Computed values

HISS predicts that an N dangling bond backed by two Si in which S replaces the N, near the interface of Si2N2O on Si(001) (in the amorphous Si2N2O, 3.2 Å away from interface 2) (remark: one site in one model; not checked against measurements) has a passivation reaction energy (negative if exothermic) exchanging atoms with orthorhombic S8 and N2 molecules (Fermi level at mid-gap of Si) of -1.14 eV.